First-principles data

Within PBE, YInN2 in R-3m (on the lattice of ScInN2) is found to have a me* of 0.35 m_e.
BeCd2S3 in P3m1, No. 156 was studied in vdW-DF-cx, where its me* equals 0.18 m_e.
Within PBEsol, C5PbSi4 in I-4, No. 82 is found to have a me* of 0.34 m_e.
Al3As2BP2 in Pmm2, No. 25 was studied in LDA, where its me* equals 0.36 m_e.
Be3CdS2Se2 in R3m, No. 160 was studied in PBE, where its me* equals 0.37 m_e.
Within rev-vdW-DF2, h-BN in P63/mmc (+1% uniaxial strain along [0001]) is found to have a me* of 0.54 m_e.
MgCl2 in P42/mnm (+2% biaxial strain in the (001) plane) was studied in PBEsol, where its me* equals 0.37 m_e.
Within PBE+D3(BJ), InGa3Se2S2 in P3m1 (at 3 GPa) (remark: doubtful) is found to have a me* of 0.14 m_e.
Within PBEsol, hexagonal La2O2S (+1.2% biaxial strain in the (10-10) plane) (remark: doubtful) is found to have a me* of 0.95 m_e.
Within PBEsol, ordered CuGa0.5Al0.5O2 in P-3m1, No. 164 (+2% uniaxial strain along [0001], other dimensions held) is found to have a me* of 0.52 m_e.
Within r²SCAN, KV2O5 in Pmmn (remark: doubtful) is found to have a me* of 7.01 m_e.
Within PBEsol, stephanite (Ag5S4Sb) (+2% biaxial strain in the (010) plane) is found to have a me* of 0.16 m_e.